First-principles data

BaAg₃In, slab cut parallel to the (100) plane, about 8 Å thick, with Cu for the outermost Ag by r2SCAN → density of states N(E) averaged over approximately EF ± 0.2 eV 0.509 states/eV per atom